Crystal & Method & Result & observed \\
\hline
antifluorite K2O & revPBE+D3 & cell parameter a 6.398 Å & a = 6.41 Å (C1) \\
potassium red bronze (KMo3O9) & HSEsol & computed energy band gap 1.15 eV & - \\